crystal, symmetry, case, method, repulsion U in the frontier d bands by constrained RPA [eV], Hund's coupling J in the frontier d bands by constrained RPA [eV], ratio U/W of the frontier d bands by constrained RPA, ratio of the cost of moving an electron between two ions to its orbitals' spread by hopping
HfV2O6, Pbcn, bands: r2scan, constrained RPA (on r²SCAN's bands without spin), 3.3, 0.41, 2.05, 1.64